When Bi2Te2Se (R-3m) is calculated with PBE+D3(BJ), the formation energy from the elements is -0.3 eV/atom. In the lab, it shows a formation enthalpy of -112 kJ/mol.

We ran PBEsol on Cs3KCl2I2 (I4/mmm, No. 139) and found that its formation energy from the elements is -1.8 eV/atom.

When Zn2CdHg3S3Te3 (Cm, No. 8) is calculated with r²SCAN+D4 (remark: doubtful: it includes the strain energy of another functional's geometry), the formation energy from the elements is -0.4 eV/atom.

When BiSbSeTe2 (Pm) is calculated with PBEsol+D3 (remark: doubtful: it includes the strain energy of another functional's geometry), the formation energy from the elements is -0.2 eV/atom.

We ran r²SCAN+D3(BJ) on In2TeSe (Cm, No. 8) and found that its formation energy from the elements is -0.5 eV/atom.

We ran r²SCAN+SOC on a 2D form of tantalum niobium sulfide (Ta3NbS8) (P-3m1, No. 164) (1L) (remark: doubtful: it includes the strain energy of another functional's geometry) and found that its formation energy from the elements is -1.2 eV/atom.

When Ta6CN2 (P-31m) is calculated with r2SCAN, the formation energy from the elements is -0.9 eV/atom.

We ran PET-OMat-S (machine-learned potential) on Mg2CdHgTe4 (Cm) and found that its formation energy from the elements is -0.6 eV/atom.

When zirconium hafnium chloride (ZrHfCl6) (P-31m, No. 162) is calculated with PET-MAD-S 1.6 (machine-learned potential) (remark: doubtful: it includes the strain energy of another functional's geometry), the formation energy from the elements is -2.0 eV/atom.

When tungsten molybdenum oxide (WMoO6) (Pm, No. 6) is calculated with vdW-DF-C09, the formation energy from the elements is -2.2 eV/atom.

When SnBiSbTe4 (R3m, No. 160) is calculated with LDA, the formation energy from the elements is -0.2 eV/atom.